Computed values

crystal; symmetry; case; experiment; functional; remark; theoretical bandgap [eV]
Ba₂MgSe₂Cl₂; I4/mmm, #139; -; -; GW (G₀W₀@HSE06); -; 3.70
LiLaRhSb; F4̄3m, #216; -; -; MS2; -; 0.82
ZrTaAlC; P6₃mc, #186; on the lattice of TiTaAlC; -; r2SCAN meta-GGA; -; 0.00
TiGe; P2₁3, #198; on the lattice of CrGe; -; HSE06 hybrid DFT; -; 0.00
L12 CrNi₃; -; -1% uniaxial strain along [001]; -; AM05; -; 0.00
Ru₃As₂P₁₀; P1, #1; -; -; r2SCAN meta-GGA; -; 1.22
CdSiF6; R-3; +2% biaxial strain in the (10-10) plane, other dimensions held; -; HSE06 hybrid DFT; -; 7.39
Ta₂O₅; Cmmm, #65; +2.4% biaxial strain in the (100) plane; unstrained Ta2O5 (phase not stated): band gap = 3.9 eV; HSE06 hybrid DFT; -; 3.63
HfPt₅Al; P4/mmm, #123; -; -; M11-L; -; 0.00
La₂PdNiSb₂; P6̄m2, #187; -; -; HSE06 hybrid DFT; -; 0.00
Pb4GeS3Se2; I4mm; -; -; DD-r2SCANH; -; 1.05
F; I4/m, #87; -; -; HSE06+D3; doubtful: two programs disagree under rVV10; 6.59